First-principles data

Compound; Space group; Method; Surface formation energy calculated within the random-phase approximation (RPA) [J/m^2]
AlGeNi; F-43m; RPA on RPBE's orbitals, for r²SCAN's lowest face; 1.55
CaGa3NiY; P-4m2; RPA on RPBE's orbitals, for r²SCAN's lowest face; 0.61
alpha-B6O; -; RPA on RPBE's orbitals, for r²SCAN's lowest face; 2.98
C2TiV; R-3m; RPA on RPBE's orbitals, for r²SCAN+rVV10's lowest face; 1.80
sapphire (Al2O3); -; RPA on RPBE's orbitals, for r²SCAN's lowest face; 1.94
rock-salt SSc; Fm-3m; RPA on RPBE's orbitals, for r²SCAN+rVV10's lowest face; 0.78